Simulation summary

Cd₃Zn₂S₂Te₃ (space group Cm), neutral hydrogen interstitial defect, 30-site supercell by r2SCAN+D3(BJ)-ATM (remark: doubtful: the moment doesn't fit the electron count, so bands are partly filled on this k-mesh) => net spin moment of the cell 0.778 μB, largest spin moment on one atom 0.084 μB
MnFe₂Cd (space group P4/mmm), molybdenum incorporated on the manganese sublattice, sublattice concentration 1/8 by r2SCAN meta-GGA => substitution energy 1.05 eV
(112̄0)-oriented ilmenite NiTiO₃ surface (space group R3̄), film thickness 10.0 Å by r2SCAN meta-GGA (remark: not the ground state) => largest spin moment on one atom 1.665 μB
wolframite-type ScTaO₄ (space group P2/c), selenium incorporated on the tantalum sublattice, sublattice concentration 1/4 by r2SCAN meta-GGA => substitution energy 10.21 eV
Sn₅Ge₅Si₂ (space group Cm) by r2SCAN+SOC => density of states within about 0.4 eV of the Fermi level 0.066 states/eV per atom
CaSn₂S₄ (space group Ama2), neutral vacancy on the sulfur sublattice (3-fold site), 28-atom supercell, referenced to the pure elements by HSE06 hybrid DFT => formation energy 1.16 eV
(100)-oriented Nb₃Si₂ surface (space group P4/mbm), film thickness 13.4 Å by optB88-vdW => density of states within about 0.2 eV of the Fermi level 0.699 states/eV per atom
(010)-oriented Ca₃Zn₂Si₄ surface (space group C2/m), film thickness 8.2 Å by DFT (PBEsol) => surface energy 1.11 J/m²
Cu2HfSe2Te (space group P-1) by HSE06 hybrid DFT => calculated widest gap near the Fermi level 0.873 eV, calculated gap between filled and empty levels 0.873 eV
HfTaW2Si2 (space group Fmm2), (110) surface, 4.4 Å film by DFT (PBEsol) => surface energy 2.37 J/m²
SiGeC₄N₈ (space group P4̄3m) by evGW@r2SCAN (remark: doubtful: the step to a band edge, which was taken from another method's bands, may not hold here) => calculated band gap 7.39 eV
(100)-oriented Rb₂NiCl₅ surface (space group I4mm), film thickness 17.6 Å by DFT-LDA (remark: doubtful: it includes the strain energy of another functional's geometry) => surface energy 0.20 J/m²
(100)-oriented SrAuZn₃ surface (space group I4mm), film thickness 4.3 Å by r2SCAN+SOC (remark: doubtful) => density of states within about 0.2 eV of the Fermi level 0.389 states/eV per atom
PdPtAs₄ (space group P2₁/c) by PET-OMAD-S (machine-learned potential) => formation energy -0.43 eV per atom
(010)-oriented Cd₃HgSe₄ surface (space group Pmc2₁), film thickness 14.9 Å by HSE06 hybrid DFT => mean distance to the nearest neighbour 2.616 Å, distance between the film's outermost nuclei 13.01 Å, shortest distance between two atoms 2.519 Å
zircon-type ScVO₄ (space group I4₁/amd), lead incorporated on the scandium sublattice, 12.5% Pb-doped by AM05 => net spin moment of the cell 1 μB, largest spin moment on one atom 0.258 μB
Ba₂SeTe (space group P4/mmm) by HISS+SOC => calculated band gap 2.45 eV
MgZn₂Cd₃S₂Se₄ (space group Cm) by PBE0 (remark: doubtful: it includes the strain energy of another functional's geometry) => energy of mixing from MgZn5S2Se4 and MgCd5S2Se4 in the Cm structure 1.788 meV/atom
PdBiSe (space group P3m1), neutral Se-on-Pd antisite, 27-atom cell by r2SCAN meta-GGA => density of states within about 0.4 eV of the Fermi level 0.433 states/eV per atom
LaZnRhGe₂ (space group I4̄m2) by SG4 => density of states within about 0.4 eV of the Fermi level 0.544 states/eV per atom
PtPdCu2 (space group Fm-3m), (110) surface, 6.3 Å film by HSE06 hybrid DFT => work function 5.30 eV
MgMnPd₁₄ (space group P4/mmm) by OFR2 => density of states within about 0.4 eV of the Fermi level 1.228 states/eV per atom, spin polarisation near the Fermi level -0.06 %, largest spin moment on one atom 4.023 μB
Co₃Al (space group Fm3̄m), copper incorporated on the cobalt sublattice (next to 4 Al and 4 Co), sublattice concentration 1/24 by SOGGA (remark: doubtful: it includes the strain energy of another functional's geometry) => substitution energy 0.42 eV
Ca₂Pd₃NiAs₄ (space group P4̄m2), neutral nickel interstitial, 30-site supercell by DFT-LDA => density of states within about 0.4 eV of the Fermi level 0.495 states/eV per atom